Simulation summary

r2SCAN+rVV10 run on (Bi0.9As0.1)2Te3 (space group #166), substitutionally disordered alloy finished: mixing energy per atom (ΔE_mix) = 5.9 meV/atom, ΔH_mix/[x(1 − x)] = 0.165 eV per shared site, volumetric mass density = 7.46 g/cc, (V − V_Vegard)/V_Vegard = 0.4 %